Computed values

gaseous AlH2(SH) (name: dihydrido(sulfanyl)aluminium) was studied in ωB97M-V//ωB97X-D3(BJ), where its aluminum 3p content of the orbital containing the added electron in the relaxed negative ion equals 62 %, its aluminum 3s content of the orbital containing the added electron in the relaxed negative ion equals 16 %, its sulfur 3p content of the orbital containing the added electron in the relaxed negative ion equals 9 %, its hydrogen 1s content of the orbital containing the added electron in the relaxed negative ion equals 7 %, its proportion of the additional electron's orbital in the relaxed negative ion not described by the free atoms' occupied shells equals 6 % and its excess-electron orbital RMS radius (optimised anion) equals 2.2 Å.

Within ωB97M-V//ωB97X-D3(BJ), gaseous AlMe2(StBu) (name: (tert-butanethiolato)dimethylaluminium) is found to have an aluminum 3p content of the orbital containing the added electron in the relaxed negative ion of 46 %, an aluminum 3s content of the orbital containing the added electron in the relaxed negative ion of 19 %, a sulfur 3p content of the orbital containing the added electron in the relaxed negative ion of 7 %, a hydrogen 1s content of the orbital containing the added electron in the relaxed negative ion of 6 %, a carbon 2p content of the orbital containing the added electron in the relaxed negative ion of 6 % and a proportion of the additional electron's orbital in the relaxed negative ion not described by the free atoms' occupied shells of 13 %.

Within ωB97M-V//ωB97X-D3(BJ), gaseous AlH2(OSiMe3) (name: dihydrido(trimethylsiloxo)aluminium) is found to have an aluminum 3p content of the orbital containing the added electron in the relaxed negative ion of 69 %, an aluminum 3s content of the orbital containing the added electron in the relaxed negative ion of 14 %, a hydrogen 1s content of the orbital containing the added electron in the relaxed negative ion of 8 %, a proportion of the additional electron's orbital in the relaxed negative ion not described by the free atoms' occupied shells of 5 % and an excess-electron orbital RMS radius (optimised anion) of 2.2 Å.

gaseous AlH(OH)2 (name: hydridodihydroxoaluminium) was studied in ωB97M-V//ωB97X-D3(BJ) (remark: the ion is at best metastable), where its aluminum 3p content of the orbital containing the added electron in the relaxed negative ion equals 47 %, its aluminum 3s content of the orbital containing the added electron in the relaxed negative ion equals 20 %, its oxygen 2p content of the orbital containing the added electron in the relaxed negative ion equals 10 %, its hydrogen 1s content of the orbital containing the added electron in the relaxed negative ion equals 5 %, its proportion of the additional electron's orbital in the relaxed negative ion not described by the free atoms' occupied shells equals 17 % and its excess-electron orbital RMS radius (optimised anion) equals 2.4 Å.

gaseous AlH2Cl (name: chlorodihydridoaluminium) was studied in ωB97M-V//ωB97X-D3(BJ), where its aluminum 3p content of the orbital containing the added electron in the relaxed negative ion equals 63 %, its aluminum 3s content of the orbital containing the added electron in the relaxed negative ion equals 17 %, its hydrogen 1s content of the orbital containing the added electron in the relaxed negative ion equals 8 %, its chlorine 3p content of the orbital containing the added electron in the relaxed negative ion equals 6 %, its proportion of the additional electron's orbital in the relaxed negative ion not described by the free atoms' occupied shells equals 6 % and its excess-electron orbital RMS radius (optimised anion) equals 2.1 Å.

gaseous AlEt2 (name: diethylaluminium) was studied in ωB97M-V//ωB97X-D3(BJ), where its aluminum 3p content of the orbital containing the added electron in the relaxed negative ion equals 38 %, its aluminum 3s content of the orbital containing the added electron in the relaxed negative ion equals 31 %, its carbon 2p content of the orbital containing the added electron in the relaxed negative ion equals 12 %, its hydrogen 1s content of the orbital containing the added electron in the relaxed negative ion equals 6 %, its carbon 2s content of the orbital containing the added electron in the relaxed negative ion equals 4 % and its proportion of the additional electron's orbital in the relaxed negative ion not described by the free atoms' occupied shells equals 9 %.

Within ωB97M-V//ωB97X-D3(BJ), gaseous AlHCl (name: chlorohydridoaluminium) is found to have an aluminum 3p content of the orbital containing the added electron in the relaxed negative ion of 39 %, an aluminum 3s content of the orbital containing the added electron in the relaxed negative ion of 35 %, a hydrogen 1s content of the orbital containing the added electron in the relaxed negative ion of 14 %, a chlorine 3p content of the orbital containing the added electron in the relaxed negative ion of 8 %, a proportion of the additional electron's orbital in the relaxed negative ion not described by the free atoms' occupied shells of 4 % and an excess-electron orbital RMS radius (optimised anion) of 2.0 Å.

gaseous AlMe2(SH) (name: dimethyl(sulfanyl)aluminium) was studied in ωB97M-V//ωB97X-D3(BJ), where its aluminum 3p content of the orbital containing the added electron in the relaxed negative ion equals 45 %, its aluminum 3s content of the orbital containing the added electron in the relaxed negative ion equals 20 %, its sulfur 3p content of the orbital containing the added electron in the relaxed negative ion equals 7 %, its hydrogen 1s content of the orbital containing the added electron in the relaxed negative ion equals 6 %, its carbon 2p content of the orbital containing the added electron in the relaxed negative ion equals 5 % and its proportion of the additional electron's orbital in the relaxed negative ion not described by the free atoms' occupied shells equals 15 %.

gaseous AlH2(NH2) (name: amidodihydridoaluminium) was studied in ωB97M-V//ωB97X-D3(BJ) (remark: the ion is at best metastable), where its aluminum 3p content of the orbital containing the added electron in the relaxed negative ion equals 63 %, its aluminum 3s content of the orbital containing the added electron in the relaxed negative ion equals 12 %, its nitrogen 2p content of the orbital containing the added electron in the relaxed negative ion equals 8 %, its hydrogen 1s content of the orbital containing the added electron in the relaxed negative ion equals 5 %, its proportion of the additional electron's orbital in the relaxed negative ion not described by the free atoms' occupied shells equals 12 % and its excess-electron orbital RMS radius (optimised anion) equals 2.5 Å.

Within ωB97M-V//ωB97X-D3(BJ), gaseous AlH2Ph (name: dihydrido(phenyl)aluminium) is found to have an aluminum 3p content of the orbital containing the added electron in the relaxed negative ion of 72 %, an aluminum 3s content of the orbital containing the added electron in the relaxed negative ion of 10 %, a carbon 2p content of the orbital containing the added electron in the relaxed negative ion of 9 %, a hydrogen 1s content of the orbital containing the added electron in the relaxed negative ion of 4 %, a proportion of the additional electron's orbital in the relaxed negative ion not described by the free atoms' occupied shells of 4 % and an excess-electron orbital RMS radius (optimised anion) of 2.4 Å.

Within ωB97M-V//ωB97X-D3(BJ), gaseous AlMe(OH)2 (name: dihydroxo(methyl)aluminium) (remark: the ion is at best metastable) is found to have an aluminum 3p content of the orbital containing the added electron in the relaxed negative ion of 34 %, an aluminum 3s content of the orbital containing the added electron in the relaxed negative ion of 21 %, an oxygen 2p content of the orbital containing the added electron in the relaxed negative ion of 9 %, a hydrogen 1s content of the orbital containing the added electron in the relaxed negative ion of 5 %, a proportion of the additional electron's orbital in the relaxed negative ion not described by the free atoms' occupied shells of 25 % and an excess-electron orbital RMS radius (optimised anion) of 2.7 Å.

Within ωB97M-V//ωB97X-D3(BJ), gaseous AlH(OEt) (name: ethoxohydridoaluminium) is found to have an aluminum 3p content of the orbital containing the added electron in the relaxed negative ion of 47 %, an aluminum 3s content of the orbital containing the added electron in the relaxed negative ion of 34 %, a hydrogen 1s content of the orbital containing the added electron in the relaxed negative ion of 14 % and an excess-electron orbital RMS radius (optimised anion) of 2.0 Å.

gaseous Al(NCO)3 (name: tris(isocyanato)aluminium) was studied in ωB97M-V//ωB97X-D3(BJ), where its aluminum 3p content of the orbital containing the added electron in the relaxed negative ion equals 40 %, its aluminum 3s content of the orbital containing the added electron in the relaxed negative ion equals 34 %, its nitrogen 2p content of the orbital containing the added electron in the relaxed negative ion equals 6 %, its carbon 2p content of the orbital containing the added electron in the relaxed negative ion equals 5 %, its oxygen 2p content of the orbital containing the added electron in the relaxed negative ion equals 4 % and its proportion of the additional electron's orbital in the relaxed negative ion not described by the free atoms' occupied shells equals 6 %.

Within ωB97M-V//ωB97X-D3(BJ), gaseous AlCl2(OtBu) (name: (tert-butoxo)dichloroaluminium) is found to have an aluminum 3p content of the orbital containing the added electron in the relaxed negative ion of 35 %, an aluminum 3s content of the orbital containing the added electron in the relaxed negative ion of 35 %, a chlorine 3p content of the orbital containing the added electron in the relaxed negative ion of 16 %, a proportion of the additional electron's orbital in the relaxed negative ion not described by the free atoms' occupied shells of 7 % and an excess-electron orbital RMS radius (optimised anion) of 2.0 Å.

gaseous AlH2(nBu) (name: butyldihydridoaluminium) was studied in ωB97M-V//ωB97X-D3(BJ), where its aluminum 3p content of the orbital containing the added electron in the relaxed negative ion equals 74 %, its aluminum 3s content of the orbital containing the added electron in the relaxed negative ion equals 11 %, its hydrogen 1s content of the orbital containing the added electron in the relaxed negative ion equals 6 %, its proportion of the additional electron's orbital in the relaxed negative ion not described by the free atoms' occupied shells equals 6 % and its excess-electron orbital RMS radius (optimised anion) equals 2.3 Å.

Within ωB97M-V//ωB97X-D3(BJ), gaseous AlH(nBu) (name: butylhydridoaluminium) is found to have an aluminum 3p content of the orbital containing the added electron in the relaxed negative ion of 52 %, an aluminum 3s content of the orbital containing the added electron in the relaxed negative ion of 28 %, a hydrogen 1s content of the orbital containing the added electron in the relaxed negative ion of 8 %, a carbon 2p content of the orbital containing the added electron in the relaxed negative ion of 7 % and an excess-electron orbital RMS radius (optimised anion) of 2.1 Å.

Within ωB97M-V//ωB97X-D3(BJ), gaseous AlF(NH2)2 (name: diamidofluoroaluminium) (remark: the ion is at best metastable) is found to have an aluminum 3p content of the orbital containing the added electron in the relaxed negative ion of 27 %, an aluminum 3s content of the orbital containing the added electron in the relaxed negative ion of 27 %, a nitrogen 2p content of the orbital containing the added electron in the relaxed negative ion of 11 %, a proportion of the additional electron's orbital in the relaxed negative ion not described by the free atoms' occupied shells of 26 % and an excess-electron orbital RMS radius (optimised anion) of 2.7 Å.

gaseous AlH2(OtBu) (name: (tert-butoxo)dihydridoaluminium) was studied in ωB97M-V//ωB97X-D3(BJ) (remark: the ion is at best metastable), where its aluminum 3p content of the orbital containing the added electron in the relaxed negative ion equals 67 %, its aluminum 3s content of the orbital containing the added electron in the relaxed negative ion equals 14 %, its hydrogen 1s content of the orbital containing the added electron in the relaxed negative ion equals 8 %, its oxygen 2p content of the orbital containing the added electron in the relaxed negative ion equals 5 %, its proportion of the additional electron's orbital in the relaxed negative ion not described by the free atoms' occupied shells equals 5 % and its excess-electron orbital RMS radius (optimised anion) equals 2.3 Å.